Computed values

With r2SCAN+U, we obtain for Fe3P6O20 (space group C2221) a me*[001] of 9.8 m_0 and an electron m* (∥ a) of 35 m_0.